Computed values

AlPtTiLi [F-43m, cubic]
functional: hybrid DFT (HSE06)
calculated least direct gap: 2.14 eV
calculated band gap with spin-orbit coupling: 1.63 eV

Mn2SiSe4 [Pnma]
functional: r2SCAN+rVV10
density: 4.78 g/cm³
cohesive energy: 3.97 eV/atom
experiment: density = 4.66 g/cm³ (orthorhombic, X-ray density)

Nb2CeSb4 [P2_1/m, monoclinic]
functional: r2SCAN+rVV10
formation energy: -0.51 eV/atom

Be3CaO4 [P-62c, hexagonal]
functional: hybrid DFT (HSE06)
calculated least direct gap: 5.48 eV
density: 2.80 g/cm³
energy above competing phases: 69 meV/atom

CuCr2V [Cmme, orthorhombic]
functional: DFT (r2SCAN)
density: 7.16 g/cm³
energy above competing phases: 36 meV/atom
cohesive energy: 3.85 eV/atom
states at Fermi level: 0.44 per eV per atom

AlFeTi [Pnma, orthorhombic], double counting: fixed, bands: pbesol, kelvin: 600
functional: PBEsol+DMFT at 600 K with a fixed double counting
magnetic ions' share of the states at the poorer edge of the gap by DMFT, taken as 0 if there is no gap or a wide band sets it: 0.00 %

Ni4MoP [Pmma, orthorhombic]
functional: DFT (r2SCAN)
remark: the magnetic order is undecided
net magnetic moment: 0.14 μB/atom

ScMg2N2H [R3m, rhombohedral]
functional: DFT (r2SCAN)
shear modulus: 60 GPa
Young's modulus: 153 GPa

CoWO6B [P2_1/m, monoclinic]
functional: r2SCAN+U
largest atomic moment: 3.03 μB
magnetisation: 0.00 T
lead of parallel spins over the best other order: -15.1 meV per magnetic atom

Ta3N4 [Cmcm, orthorhombic]
functional: DFT (r2SCAN)
density: 13.13 g/cm³
energy above competing phases: 117 meV/atom
cohesive energy: 7.34 eV/atom
states at Fermi level: 0.29 per eV per atom

Mn4SiO10 [P42/mnm]
functional: r2SCAN+U
lead of the best altermagnetic order over the best other: -6.2 meV per magnetic atom

BeCd4O5 [Pca2_1, orthorhombic]
functional: DFT (r2SCAN)
volume: 11.9 Å³/atom

LiCrBO4H [Cc, monoclinic]
functional: r2SCAN+U
bulk modulus: 183 GPa

Cs4SiI3 [I-43m, cubic]
functional: SCAN
density: 3.60 g/cm³

TlCo2Sc [Pmma, orthorhombic]
functional: DFT (PBEsol)
remark: the magnetic order is undecided
largest atomic moment: 1.39 μB
magnetisation: 0.39 T
size of the spin polarisation at Fermi level: 52 %
lead of parallel spins over the best other order: 0.0 meV per magnetic atom

Y2Fe14Co3 [R-3m]
functional: DFT (r2SCAN)
net magnetic moment: 2.18 μB/atom

GaTi4B6 [Cmmm, orthorhombic]
functional: DFT (PBEsol)
density: 5.16 g/cm³
energy above competing phases: 51 meV/atom
states at Fermi level: 0.27 per eV per atom

LiCoRh2F12 [R-3]
functional: r2SCAN+U+rVV10
remark: the magnetic order is undecided
largest atomic moment: 2.80 μB
magnetisation: 0.38 T
size of the spin polarisation at Fermi level: 100 %
lead of parallel spins over the best other order: 1 meV per magnetic atom

Sc3TiMnP5 [R3m]
functional: r2SCAN+rVV10
largest atomic moment: 3.40 μB
magnetisation: 0.00 T
size of the spin polarisation at Fermi level: 0.00 %
lead of parallel spins over the best other order: -93 meV per magnetic atom

boron subarsenide (B6As)
functional: r2SCAN+rVV10
density: 3.61 g/cm³
energy above competing phases: -178 meV/atom
cohesive energy: 6.05 eV/atom
experiment: density = 3.583 g/cm³ (boron carbide type, rhombohedral, 300 K, X-ray)

FeMoO4 [Pnc2]
functional: r2SCAN+U
calculated band gap: 0.75 eV

SnTiY2O6 [R-3, rhombohedral]
functional: r2SCAN+rVV10
volume: 14.5 Å³/atom

Sc2B3N5 [Imm2]
functional: DFT (r2SCAN)
net magnetic moment: 0.00 μB/atom

Pt4Ni5Co10Ge [P4/mmm, tetragonal]
functional: DFT (r2SCAN)
remark: the magnetic order is undecided
net magnetic moment: 1.18 μB/atom